{"formula": "rhombohedral Ag7TaO6", "sg": "R3", "xc": "PBEsol", "electron effective mass m* [m₀]": 0.47}
{"formula": "MoIr", "sg": "P-6m2", "xc": "PBEsol", "density of states within about 0.2 eV of the Fermi energy [states/eV per atom]": 0.757, "mean Fermi speed [10⁵ m/s]": 5.918, "direction-averaged Drude plasma frequency [eV]": 7.420, "bare in-plane plasma frequency ω_p,ab [eV]": 7.537, "Drude plasma frequency for light polarized along c [eV]": 7.179, "ρ_0λ averaged over transport directions [10⁻¹⁶ Ω m²]": 5.850}
{"formula": "orthorhombic Ti3InB4", "sg": "Pmmm", "xc": "PBEsol", "B_0 [GPa]": 181}
{"formula": "cubic LiCu3", "sg": "Pm-3m", "xc": "vdW-DF2", "remark": "doubtful", "mean Fermi speed [10⁵ m/s]": 8.023}
{"formula": "orthorhombic In2AlAs2Bi", "sg": "Imm2", "xc": "PBEsol", "remark": "metallic, and in good metals electrons carry most of the heat; the lattice part leaves out scattering by electrons, so may be too high", "lowest ω_opt(Γ) (< 0 if imaginary) [1/cm]": 30.17, "average κ_L at 300 K [W/(m K)]": 6.496, "Tr(κ_L)/3 at 300 K with zero isotopic mass variance [W/(m K)]": 6.500}
{"formula": "monoclinic InAl3Ga2N6", "sg": "Cm", "case": "+3% biaxial strain in the (001) plane", "xc": "r2SCAN", "maximum distance from In to its first-shell neighbors [Å]": 2.200, "out-of-plane strain ε_⊥ for the (001) orientation [%]": -1.688}
{"formula": "orthorhombic Mg2Cd2SeTe3", "sg": "Fmm2", "xc": "r2SCAN", "hole effective mass m_h* harmonically averaged over directions [m₀]": 0.401}
{"formula": "trigonal Sn2SSeTe2", "sg": "P3m1", "xc": "r2SCAN+D3(BJ)", "density of states within about 0.2 eV of the Fermi energy [states/eV per atom]": 0.177}
{"formula": "trigonal Ga3AlN3P", "sg": "P3m1", "xc": "SevenNet-0 (machine-learned potential)", "E_form [eV/atom]": -0.35}
{"formula": "orthorhombic Sr2Ru2NiIrAs4", "sg": "C222", "case": "-3.6% biaxial strain in the (010) plane, other dimensions held", "xc": "r2SCAN", "mean nearest-neighbour (NN) spacing [Å]": 2.530, "smallest first-neighbour distance of ruthenium [Å]": 2.383, "maximum distance from Ru to its first-shell neighbors [Å]": 2.384}
{"formula": "CsHgInI6", "sg": "P312", "xc": "PBEsol", "elastic tensor component C33 [GPa]": 11.51, "elastic tensor component C44 [GPa]": 3.80, "Poisson's ratio from the Hill-averaged bulk and shear moduli": 0.370, "longitudinal sound velocity v_l (polycrystalline) [km s⁻¹]": 1.769, "polycrystalline shear wave velocity [km s⁻¹]": 0.804, "Debye temperature from elastic wave velocities [K]": 74.41}
{"formula": "tetragonal NaAgAl2S4", "sg": "I-4", "case": "-1% biaxial strain in the (001) plane", "xc": "PBEsol", "volume per atom [Å³/atom]": 21.5}
{"formula": "Sc4O", "sg": "Pm-3m", "xc": "r2SCAN", "volumetric mass density [g cm⁻³]": 3.421, "mean nearest-neighbour (NN) spacing [Å]": 2.471, "lattice parameter along the a axis [Å]": 4.564, "average distance from the Sc site to its first coordination shell [Å]": 2.912}
{"formula": "tetragonal Al2PBi", "sg": "I-42d", "xc": "B3LYP", "theoretical E_g [eV]": 2.10}
{"formula": "monoclinic FrCs2I2Br", "sg": "Cm", "xc": "PET-MAD-S 1.6 (machine-learned potential)", "remark": "without LO-TO splitting", "ω_max(Γ) [1/cm]": 72}
{"formula": "monoclinic Sc3HfTa2P6", "sg": "C2/m", "xc": "PBEsol", "E_form [eV/atom]": -1.23}
{"formula": "orthorhombic CdHgZnTe3", "sg": "Imm2", "xc": "TASK", "hole effective mass m_h* harmonically averaged over directions [m₀]": 0.193}
{"formula": "CsBrCl2", "sg": "R-3m", "xc": "vdW-DF2", "electron effective mass m* [m₀]": 1.09}
{"formula": "monoclinic SiO2", "sg": "C2", "case": "-2.4% biaxial strain in the (010) plane", "xc": "r2SCAN", "lowest ω_opt(Γ) (< 0 if imaginary) [1/cm]": 40.14}
{"formula": "SrAg2PbCl6", "sg": "R-3", "case": "+1.5% uniaxial strain along [1-100]", "xc": "LDA", "remark": "without LO-TO splitting", "ω_max(Γ) [1/cm]": 249}
{"formula": "CuAlGaS3Br", "sg": "Cm", "case": "+3% shear strain between [001] and [010]", "xc": "PBEsol", "remark": "doubtful", "static ε_r": 8.4}
{"formula": "Cd3ZnSe4", "sg": "R3m", "case": "at 1 GPa", "xc": "PBEsol", "lowest ω_opt(Γ) (< 0 if imaginary) [1/cm]": 26.72}
{"formula": "tetragonal MnRe3Ga4Si4", "sg": "I4mm", "xc": "r2SCAN", "E_form [eV/atom]": -0.27}
{"formula": "orthorhombic BeHgCdO3", "sg": "Imm2", "xc": "LMBJ", "electron effective mass m* [m₀]": 0.27}
{"formula": "orthorhombic AlGa3N2AsSb", "sg": "Pmm2", "xc": "SCAN", "remark": "doubtful: it includes the strain energy of another functional's geometry", "E_form [eV/atom]": -0.12}
{"formula": "ScGaN2", "sg": "R-3m", "case": "+1% uniaxial strain along [0001]", "xc": "r2SCAN", "average κ_L at 300 K [W/(m K)]": 10.59, "lattice thermal conductivity κ_⊥ (normal to c) at 300 K [W/(m K)]": 11.36, "κ_L along the c axis at 300 K [W/(m K)]": 9.041, "Tr(κ_L)/3 at 300 K with zero isotopic mass variance [W/(m K)]": 10.64}
{"formula": "orthorhombic Sn3SeTe2", "sg": "Immm", "xc": "optB88-vdW", "volume per atom [Å³/atom]": 32.2}
{"formula": "trigonal Y3AsTe2", "sg": "P-3m1", "case": "-0.75% biaxial strain in the (0001) plane", "xc": "PBEsol", "volume per atom [Å³/atom]": 26.5}
{"formula": "famatinite Cu3SbS4", "case": "+2.4% biaxial strain in the (100) plane, other dimensions held", "xc": "r2SCAN", "lowest ω_opt(Γ) (< 0 if imaginary) [1/cm]": 75.38}
{"formula": "rhombohedral ZrCu3NiGa", "sg": "R3m", "xc": "PET-OMat-S (machine-learned potential)", "Voigt–Reuss–Hill shear modulus [GPa]": 45.08, "isotropic Young's modulus in the Voigt–Reuss–Hill (VRH) scheme [GPa]": 121.8, "max. Γ phonon freq. (computed cell) [1/cm]": 347.5, "Poisson's ratio from the Hill-averaged bulk and shear moduli": 0.351, "longitudinal sound velocity v_l (polycrystalline) [km s⁻¹]": 4.878, "polycrystalline shear wave velocity [km s⁻¹]": 2.338}
{"formula": "tetragonal PdSi", "sg": "P4/nmm", "xc": "HSEsol+SOC", "lowest ω_opt(Γ) (< 0 if imaginary) [1/cm]": 145.2}
{"formula": "tetragonal LaPt2Au", "sg": "P4/mmm", "xc": "PET-OMAD-S (machine-learned potential)", "lowest ω_opt(Γ) (< 0 if imaginary) [1/cm]": 73.73}